## AlInCu₂Te₄(102) (No. 82)
DFT (r2SCAN) results
surface energy: 0.41 J/m2

## CdTl₂Br₂Cl₂(112) (No. 139)
r²SCAN+rVV10 results
surface energy: 0.27 J/m2

## Ta₂HfN(111) (No. 129)
DFT-PBEsol results
surface energy: 2.49 J/m2

## Pt₁₂Si₅(321) (No. 87)
DFT (r2SCAN) results
remark: perhaps lowered by a distortion
surface energy: 1.41 J/m2